{"compound": "Pb6Se5Te", "space_group": "C2/m", "method": "r²SCAN", "a [Å]": 7.639, "lattice constant b [Å]": 13.25, "cell length c [Å]": 7.643, "D_calc [g/cm3]": 8.047, "mean nearest-neighbour (NN) spacing [Å]": 3.079, "angle between the a and c axes of the conventional cell [degrees]": 109.5}
{"compound": "InB3Sb2As2", "space_group": "R3m", "method": "r²SCAN+D3(BJ)", "atomic volume [Å3/atom]": 19}
{"compound": "Hf3TiN4", "space_group": "Pmmm", "method": "AM05", "atomic volume [Å3/atom]": 11}
{"compound": "RbNa2H3", "space_group": "Immm", "system": "+1.5% uniaxial strain along [001], other dimensions held", "method": "r²SCAN", "remark": "without LO-TO splitting", "ω_max(Γ) [cm⁻¹]": 869}
{"compound": "Na2LaBiTeS3", "space_group": "Pm", "method": "GGA-PBEsol", "orientationally averaged effective hole mass (harmonic average) [m0]": 0.691, "shear modulus (VRH average) [GPa]": 20.54, "E_VRH [GPa]": 52.12, "highest Gamma-point phonon wavenumber of the calculated cell [cm⁻¹]": 244.4, "enthalpy of mixing ΔH_mix from the P2/m end members Na2LaBiTe4 and Na2LaBiS4 [meV/atom]": 8.304, "Poisson's ratio from the Hill-averaged bulk and shear moduli": 0.268}
{"compound": "Tl2MoCl6", "space_group": "Fm-3m", "method": "r²SCAN", "D_calc [g/cm3]": 4.979, "mean nearest-neighbour (NN) spacing [Å]": 2.628, "a [Å]": 9.855, "⟨d⟩ from the Mo site to its 6 NNs [Å]": 2.382, "experiment": "a = 9.84 Å (K2PtCl6 type)"}
{"compound": "CsNaS", "space_group": "P-6m2", "method": "PET-OMAD-S (machine-learned potential)", "shear modulus (VRH average) [GPa]": 10.20, "E_VRH [GPa]": 26.36, "single-crystal elastic constant C11 [GPa]": 42.71, "single-crystal elastic constant C12 [GPa]": 23.17, "single-crystal elastic constant C13 [GPa]": 7.00, "single-crystal elastic constant C33 [GPa]": 35.78}
{"compound": "ScCa2BiO6", "space_group": "R3", "system": "+1.12% shear strain between [0001] and [11-20]", "method": "GGA-PBEsol", "frequency of the lowest Γ-point optical mode (negative values denote imaginary frequencies) [cm⁻¹]": 169.4, "average high-frequency dielectric constant": 4.940, "orientationally averaged refractive index in the long-wavelength limit": 2.223}
{"compound": "PtPd2", "space_group": "I4/mmm", "method": "PET-OMAD-S (machine-learned potential)", "single-crystal elastic constant C44 [GPa]": 68.42, "Poisson's ratio from the Hill-averaged bulk and shear moduli": 0.400, "longitudinal sound speed in the polycrystalline material [km s⁻¹]": 4.332, "transverse acoustic velocity v_T in polycrystalline form [km s⁻¹]": 1.769, "elastic-constant Debye temperature T_D [K]": 243.7}
{"compound": "2H-WSe2", "space_group": "P63/mmc", "system": "+4.5% biaxial strain in the (0001) plane, other dimensions held", "method": "rVV10", "strain-induced change in total energy [meV/atom]": 51.99, "mean in-plane stress (negative in compression) [GPa]": 7.909}
{"compound": "Ti2CSi", "space_group": "Pmc21", "method": "PET-MAD-S 1.6 (machine-learned potential)", "atomic volume [Å3/atom]": 12}
{"compound": "MoPt4", "space_group": "I4/m", "system": "-0.5% biaxial strain in the (001) plane", "method": "PET-OMat-S (machine-learned potential)", "atomic volume [Å3/atom]": 15}
{"compound": "Si2CGe", "space_group": "Pmm2", "method": "GFN1-xTB (tight binding)", "atomic volume [Å3/atom]": 17}
{"compound": "CaRh2O6", "space_group": "P-31m", "method": "r²SCAN", "remark": "doubtful", "frequency of the lowest Γ-point optical mode (negative values denote imaginary frequencies) [cm⁻¹]": 94.05}
{"compound": "Ge2STe3", "space_group": "Cm", "system": "on the lattice of Si2STe3", "method": "r²SCAN+D3(BJ)", "remark": "without LO-TO splitting", "ω_max(Γ) [cm⁻¹]": 393}
{"compound": "TaO", "space_group": "R-3m", "method": "vdW-DF3-opt1", "remark": "without LO-TO splitting", "ω_max(Γ) [cm⁻¹]": 331}
{"compound": "Al4Se3S3", "space_group": "P1", "method": "r²SCAN", "formation energy per atom [eV per atom]": -1.1}
{"compound": "TlGaCl2F4", "space_group": "C2/m", "method": "r²SCAN+D3(BJ)-ATM", "calculated band gap E_g [eV]": 1.6}
{"compound": "AlGa2PAs2", "space_group": "I-4m2", "method": "BLYP", "orientationally averaged effective hole mass (harmonic average) [m0]": 0.171}
{"compound": "Ni2AuPb", "space_group": "Fm-3m", "method": "r²SCAN", "electronic density of states near the Fermi level (within about 0.2 eV) [states/eV per atom]": 0.591, "mean Fermi velocity ⟨v_F⟩ [10⁵ m/s]": 5.995, "shear modulus (VRH average) [GPa]": 28.39, "E_VRH [GPa]": 79.89, "single-crystal elastic constant C11 [GPa]": 157.7, "single-crystal elastic constant C12 [GPa]": 136.2}
{"compound": "Sc2Se3", "space_group": "Immm", "system": "+0.5% uniaxial strain along [010]", "method": "r²SCAN", "strain-induced change in total energy [meV/atom]": 0.234, "axial stress under uniaxial loading (tensile positive) [GPa]": 0.672}
{"compound": "Be2SSe", "space_group": "P-4m2", "method": "HSE", "calculated direct gap E_g,dir [eV]": 3.666}
{"compound": "InAl6N7", "space_group": "R3m", "system": "+1% uniaxial strain along [0001]", "method": "GGA-PBEsol", "remark": "doubtful", "average high-frequency dielectric constant": 5.151, "orientationally averaged refractive index in the long-wavelength limit": 2.269}
{"compound": "PdCuO2", "space_group": "C2/m", "system": "on the lattice of PdAgO2", "method": "vdW-DF-cx", "electronic density of states near the Fermi level (within about 0.2 eV) [states/eV per atom]": 0.298}